Calculated properties

crystal	system	functional	remark	change in the top electron barrier on going from the stoichiometric to the off-stoichiometric interface [eV]
a shorted capacitor of polar (Pca21) Hf0.5Zr0.5O2 (111) between Ru(0001) electrodes	6 cation planes thick, ordered alloy, hcp Ru strained to fit the film, abrupt single-domain model, polarization counted from cubic fluorite, with In in place of all the outermost cations and 1/2 O removed for each outermost cation at its top interface, polarized toward the top interface	PBEsol on r²SCAN+rVV10 geometries	not checked against measurements	0.83
polar o-phase (Pca21) Hf0.5Zr0.5O2 (111) layer between two grounded Pt (111) contacts	6 cation planes thick, ordered alloy, fcc Pt strained to fit the film, abrupt single-domain model, polarization counted from cubic fluorite, with Nb in place of all the outermost cations and 1/2 O added for each outermost cation at its top interface, polarized toward the top interface	TASK on r²SCAN+rVV10 geometries	not checked against measurements; an electrode reconstructed; rough, as the potential in the film isn't linear; the film became distorted at an interface; an electrode reconstructed in the reference capacitor	-0.49
ferroelectric Pca2_1 Hf0.5Zr0.5O2(001) film sandwiched between Ta-terminated TaN(111) electrodes under short-circuit conditions	8-cation-layer single-domain film, chemically ordered alloy, rock-salt TaN electrodes strained to match it, abrupt interfaces, polarization relative to cubic fluorite, O-enriched top interface (1/2 atom added per outermost cation), polarized toward the bottom electrode	TASK on r²SCAN+rVV10 geometries	not checked against measurements; an electrode reconstructed; an electrode reconstructed in the reference capacitor	-0.32
(001)-oriented polar orthorhombic Hf0.5Zr0.5O2 (space group Pca2_1) between short-circuited (110)-oriented tungsten electrodes	8 cation layers thick, ordered alloy, bcc W strained to match the film, abrupt interfaces, single domain, polarization relative to cubic fluorite, 1/2 extra N per outermost cation at the top interface, P pointing toward that interface	PBEsol on r²SCAN+rVV10 geometries	not checked against measurements	-0.05
polar o-phase (Pca21) Hf0.5Zr0.5O2 (111) layer between two grounded Rh (111) contacts	6 cation planes thick, ordered alloy, fcc Rh strained to fit the film, abrupt single-domain model, polarization counted from cubic fluorite, with 1/2 O added and 1/2 H added for each outermost cation at its top interface, polarized away from the top interface	TASK on r²SCAN+rVV10 geometries	not checked against measurements	0.23
(111)-oriented polar orthorhombic HfO2 (space group Pca2_1) between short-circuited (0001)-oriented ruthenium electrodes	6 cation planes thick, hcp Ru strained to fit the film, abrupt single-domain model, polarization counted from cubic fluorite, with 1/2 O removed and 1/2 F added for each outermost cation at its top interface, polarized away from the top interface	LDA on r²SCAN+rVV10 geometries	not checked against measurements	-0.24
short-circuited Mo(110)/wurtzite Al0.67Sc0.33N(0001)/Mo(110) capacitor	8 cation planes thick, ordered alloy with zigzag chains of the rarer cation, bcc Mo strained to fit the film, abrupt single-domain model, with 1/3 H added for each outermost cation at its top interface, polarized toward the top interface	r²SCAN+rVV10	not checked against measurements	-0.03
(001)-oriented polar orthorhombic ZrO2 (space group Pca2_1) between short-circuited (110)-oriented molybdenum electrodes	8 cation planes thick, bcc Mo strained to fit the film, abrupt single-domain model, polarization counted from cubic fluorite, with 1/2 H added for each outermost cation at its top interface, polarized toward the top interface	RPBE on r²SCAN+rVV10 geometries	not checked against measurements	-0.05
ferroelectric Pca2_1 ZrO2(001) film sandwiched between Ti-terminated TiN(111) electrodes under short-circuit conditions	8 cation planes thick, rock-salt TiN strained to fit the film, abrupt single-domain model, polarization counted from cubic fluorite, with 1/2 O removed and 1/2 F added for each outermost cation at its top interface, polarized away from the top interface	PBEsol on r²SCAN+rVV10 geometries	not checked against measurements; a band edge is near the Fermi level in r2SCAN+rVV10, so carriers may spill into the film; electrons in the film probably pin an interface's barrier; a band edge is near the Fermi level in r2SCAN+rVV10, so carriers may spill into the film in the reference capacitor; electrons in the film probably pin an interface's barrier in the reference capacitor	-0.07
a shorted capacitor of wurtzite AlN (0001) between Ti-ended TiN(111) electrodes	8 cation planes thick, rock-salt TiN strained to fit the film, abrupt single-domain model, with 1/3 N removed for each outermost cation at its top interface, polarized toward the top interface	RPBE on r²SCAN+rVV10 geometries	not checked against measurements; sensitive to spin; sensitive to spin in the reference capacitor	-0.57
short-circuited RuAl(110)/Hf0.5Zr0.5O2(001)/RuAl(110) capacitor with a ferroelectric Pca2_1 film	8 cation planes thick, ordered alloy, CsCl-type RuAl strained to fit the film, abrupt single-domain model, polarization counted from cubic fluorite, with 1 O removed for each outermost cation at its top interface, polarized away from the top interface	LDA on r²SCAN+rVV10 geometries	not checked against measurements	-0.15
(001)-oriented polar orthorhombic HfO2 (space group Pca2_1) between short-circuited (110)-oriented tungsten electrodes	8 cation planes thick, bcc W strained to fit the film, abrupt single-domain model, polarization counted from cubic fluorite, with 1/2 O added for each outermost cation at its top interface, polarized toward the top interface	r²SCAN+rVV10	not checked against measurements	-0.22
short-circuited Pt(111)/wurtzite AlN(0001)/Pt(111) capacitor	8 cation planes thick, fcc Pt strained to fit the film, abrupt single-domain model, with 1/3 N added for each outermost cation at its top interface, polarized away from the top interface	TASK on r²SCAN+rVV10 geometries	not checked against measurements; an electrode reconstructed; an electrode reconstructed in the reference capacitor	-0.98